{"compound": "FeIr8", "space_group": "I4/mmm", "method": "PBEsol", "elastic stiffness coefficient c13 [GPa]": 236.8, "elastic stiffness coefficient c33 [GPa]": 589.0, "elastic stiffness coefficient c44 [GPa]": 268.3, "maximum site-projected spin moment [μ_B]": 2.059, "isotropic Poisson ratio (VRH)": 0.236, "polycrystalline longitudinal sound velocity [km/s]": 5.541}